Simulation summary

The band of the rock of CH3 bonded to Al (the lower in wavenumber of 2 such; 2 modes per cell) at the reacting site after the step Si-H* + AlMe3 → Si-AlMe2* + CH4 on Si(100)-(2×1)-H phase with all dimers doubly occupied as H–Si–Si–H (lateral cell size 1.2 nm²) was studied in r2SCAN+rVV10 (remark: the product may have lower forms), where its intensity-weighted band centre (harmonic) equals 639 cm-1 and its harmonic wavenumber ν̃ of the deuterated analogue (D instead of H) equals 503 cm-1.
Within r2SCAN+rVV10, the band of the bend of CH bonded to two C (mixed with the motion of the slab's own bonds; the 8th highest in wavenumber of 8 such; one mode per cell) at the reacting site after the step O-H* + SiPh(OMe)3 → O-SiPh(OMe)2* + MeOH on hydroxylated (101) face of α-cristobalite SiO2 with 4.9 OH nm⁻² present as single silanols (lateral cell size 1.6 nm²) (remark: such values missed their lab check in r2SCAN+rVV10; the product may have lower forms; less sure, as it couples to atoms that were held) is found to have a harmonic normal-mode frequency of 718 cm-1.
Ta on the Hf site complexed with Si on the Hf site in HfO2 (Pca21, orthorhombic) (charge +1, C1 symmetry, local vibrational mode: the highest of 3) was studied in r2SCAN (remark: its lab check passed, but had no case like this; the structure may be metastable in r2SCAN), where its mode frequency (harmonic) equals 877 cm-1, its harmonic wavenumber for ²⁸Si → ³⁰Si isotopic substitution at the Si atom of the defect equals 868 cm-1 and its harmonic vibrational frequency with ¹⁸O substituted for ¹⁶O at an O site 1.67 Å from the defect Si atom equals 847 cm-1.